compound, symmetry, functional, remark, result
BaCuSeF, P4/nmm, HSE06, -, hole Fermi surface complexity factor (HSE06) 2.4; minimum effective mass of holes over all directions at the HSE06 level 0.61 m0; minimum same-k energy spacing between the topmost valence band and the next near the valence band maximum in HSE06 0.12 eV; assured p-type complexity factor at the HSE06 level 2.2; assured HSE06 hole DOS effective mass 1.48 m0
rock-salt strontium monotelluride, Fm-3m, HSE06, -, hole Fermi surface complexity factor (HSE06) 1.8; minimum effective mass of holes over all directions at the HSE06 level 0.52 m0; largest principal hole effective mass (HSE06) 0.52 m0; minimum same-k energy spacing between the topmost valence band and the next near the valence band maximum in HSE06 0.00 eV; assured p-type complexity factor at the HSE06 level 1.8; assured HSE06 hole DOS effective mass 0.75 m0
MgHg2CdS4, I-42m, HSE06, -, hole Fermi surface complexity factor (HSE06) 2.2; minimum effective mass of holes over all directions at the HSE06 level 0.92 m0; largest principal hole effective mass (HSE06) 1.09 m0; minimum same-k energy spacing between the topmost valence band and the next near the valence band maximum in HSE06 0.01 eV; assured p-type complexity factor at the HSE06 level 2.2; assured HSE06 hole DOS effective mass 1.65 m0
AgGa2AsSe2, I-4m2, HSE06, -, hole Fermi surface complexity factor (HSE06) 1.0; minimum effective mass of holes over all directions at the HSE06 level 0.33 m0; largest principal hole effective mass (HSE06) 0.74 m0; minimum same-k energy spacing between the topmost valence band and the next near the valence band maximum in HSE06 0.13 eV; assured p-type complexity factor at the HSE06 level 1.0; assured HSE06 hole DOS effective mass 0.41 m0
GaAl2As3, Cc, HSE06, -, hole Fermi surface complexity factor (HSE06) 1.6; minimum effective mass of holes over all directions at the HSE06 level 0.46 m0; largest principal hole effective mass (HSE06) 0.54 m0; minimum same-k energy spacing between the topmost valence band and the next near the valence band maximum in HSE06 0.01 eV; assured p-type complexity factor at the HSE06 level 1.6; assured HSE06 hole DOS effective mass 0.68 m0
SrZn2P2, P-3m1, HSE06, -, hole Fermi surface complexity factor (HSE06) 1.2; minimum effective mass of holes over all directions at the HSE06 level 0.35 m0; largest principal hole effective mass (HSE06) 0.70 m0; minimum same-k energy spacing between the topmost valence band and the next near the valence band maximum in HSE06 0.04 eV; assured p-type complexity factor at the HSE06 level 1.2; assured HSE06 hole DOS effective mass 0.48 m0
InGaBr3, P21/c, HSE06, -, hole Fermi surface complexity factor (HSE06) 3.0; minimum effective mass of holes over all directions at the HSE06 level 0.99 m0; largest principal hole effective mass (HSE06) 5.49 m0; minimum same-k energy spacing between the topmost valence band and the next near the valence band maximum in HSE06 0.00 eV; assured p-type complexity factor at the HSE06 level 3.0; assured HSE06 hole DOS effective mass 3.01 m0
beryllium telluride, F-43m, HSE06, -, hole Fermi surface complexity factor (HSE06) 2.2; minimum effective mass of holes over all directions at the HSE06 level 0.37 m0; largest principal hole effective mass (HSE06) 0.37 m0; minimum same-k energy spacing between the topmost valence band and the next near the valence band maximum in HSE06 0.00 eV; assured p-type complexity factor at the HSE06 level 2.2; assured HSE06 hole DOS effective mass 0.63 m0
Zn2GeSiP4, I-4, HSE06, -, hole Fermi surface complexity factor (HSE06) 1.3; minimum effective mass of holes over all directions at the HSE06 level 0.44 m0; largest principal hole effective mass (HSE06) 0.51 m0; minimum same-k energy spacing between the topmost valence band and the next near the valence band maximum in HSE06 0.05 eV; assured p-type complexity factor at the HSE06 level 1.3; assured HSE06 hole DOS effective mass 0.58 m0
CuCd2GaTe4, I-42m, HSE06, -, hole Fermi surface complexity factor (HSE06) 0.8; minimum effective mass of holes over all directions at the HSE06 level 0.44 m0; largest principal hole effective mass (HSE06) 0.48 m0; minimum same-k energy spacing between the topmost valence band and the next near the valence band maximum in HSE06 0.06 eV; assured p-type complexity factor at the HSE06 level 0.8; assured HSE06 hole DOS effective mass 0.41 m0
HgInAsSe, R3m, HSE06, -, hole Fermi surface complexity factor (HSE06) 1.0; minimum effective mass of holes over all directions at the HSE06 level 0.23 m0; largest principal hole effective mass (HSE06) 0.87 m0; minimum same-k energy spacing between the topmost valence band and the next near the valence band maximum in HSE06 0.07 eV; assured p-type complexity factor at the HSE06 level 1.0; assured HSE06 hole DOS effective mass 0.31 m0
InGa2N3, Cmc2_1, HSE06, -, hole Fermi surface complexity factor (HSE06) 1.7; minimum effective mass of holes over all directions at the HSE06 level 1.30 m0; largest principal hole effective mass (HSE06) 1.55 m0; minimum same-k energy spacing between the topmost valence band and the next near the valence band maximum in HSE06 0.01 eV; assured p-type complexity factor at the HSE06 level 1.7; assured HSE06 hole DOS effective mass 1.98 m0
BaAg2GeS4, I-42m, HSE06, -, hole Fermi surface complexity factor (HSE06) 1.0; minimum effective mass of holes over all directions at the HSE06 level 0.50 m0; largest principal hole effective mass (HSE06) 0.83 m0; minimum same-k energy spacing between the topmost valence band and the next near the valence band maximum in HSE06 1.34 eV; assured p-type complexity factor at the HSE06 level 1.0; assured HSE06 hole DOS effective mass 0.57 m0
CdAu2GeTe2Se2, C2, HSE06, -, hole Fermi surface complexity factor (HSE06) 1.4; minimum effective mass of holes over all directions at the HSE06 level 0.52 m0; largest principal hole effective mass (HSE06) 1.29 m0; minimum same-k energy spacing between the topmost valence band and the next near the valence band maximum in HSE06 0.10 eV; assured p-type complexity factor at the HSE06 level 1.1; assured HSE06 hole DOS effective mass 0.81 m0
GaAl3As4, P-43m, HSE06, -, hole Fermi surface complexity factor (HSE06) 2.1; minimum effective mass of holes over all directions at the HSE06 level 0.52 m0; largest principal hole effective mass (HSE06) 0.52 m0; minimum same-k energy spacing between the topmost valence band and the next near the valence band maximum in HSE06 0.00 eV; assured p-type complexity factor at the HSE06 level 2.1; assured HSE06 hole DOS effective mass 0.85 m0
Al2SbAs, I-42d, HSE06, -, hole Fermi surface complexity factor (HSE06) 1.1; minimum effective mass of holes over all directions at the HSE06 level 0.45 m0; largest principal hole effective mass (HSE06) 0.54 m0; minimum same-k energy spacing between the topmost valence band and the next near the valence band maximum in HSE06 0.00 eV; assured p-type complexity factor at the HSE06 level 1.1; assured HSE06 hole DOS effective mass 0.53 m0
ZnBe2Te3, Imm2, HSE06, -, hole Fermi surface complexity factor (HSE06) 1.1; minimum effective mass of holes over all directions at the HSE06 level 0.28 m0; largest principal hole effective mass (HSE06) 0.68 m0; minimum same-k energy spacing between the topmost valence band and the next near the valence band maximum in HSE06 0.02 eV; assured p-type complexity factor at the HSE06 level 1.1; assured HSE06 hole DOS effective mass 0.43 m0
Cd3ZnSe4, P-43m, HSE06, -, hole Fermi surface complexity factor (HSE06) 1.9; minimum effective mass of holes over all directions at the HSE06 level 0.76 m0; largest principal hole effective mass (HSE06) 0.76 m0; minimum same-k energy spacing between the topmost valence band and the next near the valence band maximum in HSE06 0.00 eV; assured p-type complexity factor at the HSE06 level 1.9; assured HSE06 hole DOS effective mass 1.16 m0
pyrite-type RuS2, Pa-3, HSE06, -, hole Fermi surface complexity factor (HSE06) 7.8; minimum effective mass of holes over all directions at the HSE06 level 2.34 m0; largest principal hole effective mass (HSE06) 2.34 m0; minimum same-k energy spacing between the topmost valence band and the next near the valence band maximum in HSE06 0.00 eV; assured p-type complexity factor at the HSE06 level 4.6; assured HSE06 hole DOS effective mass 6.38 m0
BeGeP2, I-42d, HSE06, -, hole Fermi surface complexity factor (HSE06) 1.7; minimum effective mass of holes over all directions at the HSE06 level 0.42 m0; largest principal hole effective mass (HSE06) 0.47 m0; minimum same-k energy spacing between the topmost valence band and the next near the valence band maximum in HSE06 0.03 eV; assured p-type complexity factor at the HSE06 level 1.7; assured HSE06 hole DOS effective mass 0.61 m0
ZnIn2SnO6, R3, HSE06, -, hole Fermi surface complexity factor (HSE06) 4.7; minimum effective mass of holes over all directions at the HSE06 level 3.53 m0; largest principal hole effective mass (HSE06) 4.80 m0; minimum same-k energy spacing between the topmost valence band and the next near the valence band maximum in HSE06 0.01 eV; assured p-type complexity factor at the HSE06 level 3.2; assured HSE06 hole DOS effective mass 7.89 m0
AgZnInTe3, Cm, HSE06, -, hole Fermi surface complexity factor (HSE06) 1.3; minimum effective mass of holes over all directions at the HSE06 level 0.15 m0; largest principal hole effective mass (HSE06) 1.77 m0; minimum same-k energy spacing between the topmost valence band and the next near the valence band maximum in HSE06 0.17 eV; assured p-type complexity factor at the HSE06 level 1.3; assured HSE06 hole DOS effective mass 0.40 m0
In3AlP4, P-43m, HSE06, -, hole Fermi surface complexity factor (HSE06) 2.6; minimum effective mass of holes over all directions at the HSE06 level 0.68 m0; largest principal hole effective mass (HSE06) 0.68 m0; minimum same-k energy spacing between the topmost valence band and the next near the valence band maximum in HSE06 0.00 eV; assured p-type complexity factor at the HSE06 level 2.6; assured HSE06 hole DOS effective mass 1.28 m0
CdZnTe2, I-42d, HSE06, -, hole Fermi surface complexity factor (HSE06) 1.4; minimum effective mass of holes over all directions at the HSE06 level 0.49 m0; largest principal hole effective mass (HSE06) 0.49 m0; minimum same-k energy spacing between the topmost valence band and the next near the valence band maximum in HSE06 0.02 eV; assured p-type complexity factor at the HSE06 level 1.4; assured HSE06 hole DOS effective mass 0.62 m0
BaCuScS3, Cmcm, HSE06, -, hole Fermi surface complexity factor (HSE06) 1.1; minimum effective mass of holes over all directions at the HSE06 level 0.40 m0; largest principal hole effective mass (HSE06) 1.79 m0; minimum same-k energy spacing between the topmost valence band and the next near the valence band maximum in HSE06 0.09 eV; assured p-type complexity factor at the HSE06 level 1.1; assured HSE06 hole DOS effective mass 0.81 m0
CuAl3P2Se2, P-4m2, HSE06, -, hole Fermi surface complexity factor (HSE06) 1.3; minimum effective mass of holes over all directions at the HSE06 level 0.89 m0; largest principal hole effective mass (HSE06) 1.84 m0; minimum same-k energy spacing between the topmost valence band and the next near the valence band maximum in HSE06 0.04 eV; assured p-type complexity factor at the HSE06 level 1.3; assured HSE06 hole DOS effective mass 1.30 m0
CuCdAlS3, Cm, HSE06, -, hole Fermi surface complexity factor (HSE06) 6.4; minimum effective mass of holes over all directions at the HSE06 level 0.33 m0; largest principal hole effective mass (HSE06) 30.48 m0; minimum same-k energy spacing between the topmost valence band and the next near the valence band maximum in HSE06 0.38 eV; assured p-type complexity factor at the HSE06 level 4.6; assured HSE06 hole DOS effective mass 2.10 m0
chalcopyrite cadmium silicon diarsenide, I-42d, HSE06, -, hole Fermi surface complexity factor (HSE06) 1.0; minimum effective mass of holes over all directions at the HSE06 level 0.18 m0; largest principal hole effective mass (HSE06) 0.44 m0; minimum same-k energy spacing between the topmost valence band and the next near the valence band maximum in HSE06 0.19 eV; assured p-type complexity factor at the HSE06 level 1.0; assured HSE06 hole DOS effective mass 0.30 m0
HgAl2Te4, I-4, HSE06, -, hole Fermi surface complexity factor (HSE06) 0.7; minimum effective mass of holes over all directions at the HSE06 level 0.42 m0; largest principal hole effective mass (HSE06) 0.67 m0; minimum same-k energy spacing between the topmost valence band and the next near the valence band maximum in HSE06 0.11 eV; assured p-type complexity factor at the HSE06 level 0.7; assured HSE06 hole DOS effective mass 0.39 m0
ZnInAsTe, R3m, HSE06, -, hole Fermi surface complexity factor (HSE06) 1.4; minimum effective mass of holes over all directions at the HSE06 level 0.49 m0; largest principal hole effective mass (HSE06) 0.51 m0; minimum same-k energy spacing between the topmost valence band and the next near the valence band maximum in HSE06 0.03 eV; assured p-type complexity factor at the HSE06 level 1.4; assured HSE06 hole DOS effective mass 0.61 m0
PrCuS2, P2_1/c, HSE06, without spin-orbit coupling, hole Fermi surface complexity factor (HSE06) 1.4; minimum effective mass of holes over all directions at the HSE06 level 0.30 m0; largest principal hole effective mass (HSE06) 1.40 m0; minimum same-k energy spacing between the topmost valence band and the next near the valence band maximum in HSE06 0.04 eV; assured p-type complexity factor at the HSE06 level 1.4; assured HSE06 hole DOS effective mass 0.75 m0
Cu2ZnGeTe2S2, C2, HSE06, -, hole Fermi surface complexity factor (HSE06) 0.9; minimum effective mass of holes over all directions at the HSE06 level 0.62 m0; largest principal hole effective mass (HSE06) 0.80 m0; minimum same-k energy spacing between the topmost valence band and the next near the valence band maximum in HSE06 0.04 eV; assured p-type complexity factor at the HSE06 level 0.9; assured HSE06 hole DOS effective mass 0.63 m0